DFT results

Calculations on a sheet of Si with DFT (PBE) yield a mean in-plane Young's modulus of the sheet of 70.05 N/m.
Calculations on a 2D sheet of ordered W<sub>0.5</sub>Mo<sub>0.5</sub>Te<sub>2</sub> with PET-OMAD-S (machine-learned potential) yield a mean in-plane Young's modulus of the sheet of 87.90 N/m.
With PBE+D4, we obtain for a 2D sheet of InSe a mean in-plane Young's modulus of the sheet of 50.04 N/m.
With revPBE+D3(BJ), we obtain for a 2D sheet of Bi<sub>2</sub>S<sub>3</sub> a mean in-plane Young's modulus of the sheet of 69.50 N/m.
With DFT (PBE), we obtain for a 2D sheet of GeSSe a mean in-plane Young's modulus of the sheet of 75.35 N/m.
Calculations on a 2D sheet of CdI<sub>2</sub> with DFT (PBEsol) yield a mean in-plane Young's modulus of the sheet of 24.38 N/m.
Calculations on a sheet of Sn2SSe with MACE-MPA-0 (machine-learned potential) yield a mean in-plane Young's modulus of the sheet of 25.78 N/m.
Calculations on a 2D sheet of C with DFT (PBE) yield a mean in-plane Young's modulus of the sheet of 341.9 N/m.
With DFT (PBEsol), we obtain for a 2D sheet of ZrTe<sub>2</sub> a mean in-plane Young's modulus of the sheet of 50.19 N/m.
With DFT (PBEsol), we obtain for a 2D sheet of LiO<sub>4</sub>I a mean in-plane Young's modulus of the sheet of 14.63 N/m.
Calculations on a 2D sheet of WSSe with DFT (PBEsol) yield a mean in-plane Young's modulus of the sheet of 123.9 N/m.
With DFT (PBE), we obtain for a sheet of HfSSe a mean in-plane Young's modulus of the sheet of 73.58 N/m.
With DFT (PBE), we obtain for a sheet of PbSe a mean in-plane Young's modulus of the sheet of 18.01 N/m.
With PET-OMat-S (machine-learned potential), we obtain for a 2D sheet of TiSSe a mean in-plane Young's modulus of the sheet of 57.74 N/m.
With DFT (PBE), we obtain for a sheet of WSe2 a mean in-plane Young's modulus of the sheet of 115.4 N/m.
With CHGNet 0.3.0 (machine-learned potential), we obtain for a 2D sheet of SnSSe a mean in-plane Young's modulus of the sheet of 23.95 N/m.
Calculations on a sheet of WS2 with DFT (PBEsol) yield a mean in-plane Young's modulus of the sheet of 148.4 N/m.
With GFN1-xTB (tight binding), we obtain for a sheet of PtSe2 a mean in-plane Young's modulus of the sheet of 46.28 N/m.
Calculations on a 2D sheet of InS with PET-OMAD-S (machine-learned potential) yield a mean in-plane Young's modulus of the sheet of 50.38 N/m.